Computed values

1. TaNb2Rh3 [P4/mmm]: r2SCAN meta-GGA absorptive part ε$_2$ of the interband dielectric function averaged from 800 to 2500 nm 25
2. trigonal CoTeSe [P3m1]: r2SCAN+rVV10 absorptive part ε$_2$ of the interband dielectric function averaged from 800 to 2500 nm 24